Calculations on ScAlCO [No. 186] with r²SCAN+D4 yield a ρ_calc of 3.61 g/cm³.
Calculations on InSeI [No. 160] with r²SCAN+rVV10 yield a ρ_calc of 5.20 g/cm³, an energy relative to competing phases of 28 meV atom⁻¹ and a cohesive energy of 2.90 eV atom⁻¹. When InSeI (tetragonal, I41/a) is measured, the density is 4.69 g/cm³ (experimental density, not X-ray).
Calculations on SiO₂ [No. 12] (no spin) with r²SCAN+rVV10 yield a ρ_calc of 2.36 g/cm³ and a cohesive energy of 6.52 eV atom⁻¹. In the lab, SiO2 (phase not stated) shows a density of 2.65 g/cm³ (crystalline). In the lab, SiO2 (α-quartz, P3121) shows a cohesive energy of 6.41 eV per atom.
Calculations on KAg₂VS₄ [No. 121] with DFT (r2SCAN) yield a ρ_calc of 3.84 g/cm³, an energy relative to competing phases of 17 meV atom⁻¹ and a cohesive energy of 3.67 eV atom⁻¹.
With r²SCAN+rVV10, we obtain for Fr₂TaOF₅ [No. 36] a ρ_calc of 6.61 g/cm³ and an energy relative to competing phases of 9 meV atom⁻¹.
Calculations on BaDy₂PdO₅ [No. 127] with hybrid DFT (HSE06) yield a ρ_calc of 8.72 g/cm³.
Calculations on MnNiGa [P4/nmm] with DFT (r2SCAN) yield a ρ_calc of 7.29 g/cm³, an energy relative to competing phases of 108 meV atom⁻¹, a cohesive energy of 3.83 eV atom⁻¹ and a Fermi-level density of states of 0.37 per eV per atom.
With r²SCAN+U+rVV10, we obtain for NiCoCl₄ [No. 74] a ρ_calc of 3.54 g/cm³ and an energy relative to competing phases of 6 meV atom⁻¹.